Computed values

Si3NbO8 (space group Cmmm) by DFT (LDA) → density of states within about 0.4 eV of the Fermi level 0.109 states/eV per atom
Cu4LiPt7 (space group Pmm2, No. 25), lattice fixed to that of Ni7LiCu4 by DFT (r2SCAN) → density of states within about 0.4 eV of the Fermi level 0.470 states/eV per atom